Simulation summary

DFT-PBEsol predicts that the (001) facet of orthorhombic ZrTi2N3 (Immm, No. 71) (18.4 Å thick film) has an average DOS within approximately ±0.2 eV of the Fermi level of 0.419 states/eV per atom.